Computed values

When hexagonal Zr₂Ge (space group P6̄2m) is calculated with PET-OMAD-S (machine-learned potential), the lowest q = 0 optical phonon frequency ν_opt (minus sign if imaginary) is 79.25 cm⁻¹.
We ran r2SCAN+rVV10 on Bi substituting for Pt in Rb2PtTe2 (space group C2/m) (1 in 7) and found that its calculated largest energy gap near the Fermi level is 0.668 eV and its calculated E_LUMO − E_HOMO is 0.349 eV.
We ran r2SCAN+rVV10 on rhombohedral Mn₂LiNaCl₆ (space group R3) and found that its magnetization M is 1.0 μB/atom.
We ran PET-MAD-S 1.6 (machine-learned potential) on Sc_Y in tetragonal Pd₅YCaSi₂ (space group P4/mmm) (substitution level 1/4) and found that its substitution energy is 0.7 eV.
We ran BLYP on tetragonal GaMn₄Hf₅ (space group P4/mmm) (remark: doubtful: it includes the strain energy of another functional's geometry) and found that its heat of formation is -0.2 eV per atom.
We ran hybrid DFT (HSE06) on Ge substituting for Si (site 3 of 3) in Ti13Si3 (space group Pmm2) (1 in 6) and found that its density of states N(E) averaged over approximately EF ± 0.4 eV is 0.642 states/eV per atom.
When the (100) tetragonal CoLaBN surface (space group P4/nmm) (9.2 Å slab) is calculated with DFT (r2SCAN), the average distance from each atom to its closest neighbor is 1.868 Å, the film thickness t from the outermost nuclear positions is 7.401 Å and the shortest interatomic distance is 1.396 Å.
When tetragonal Ni₃PtFeMn (space group P4mm) is calculated with MACE-MPA-0 (machine-learned potential), the bulk modulus is 171 GPa.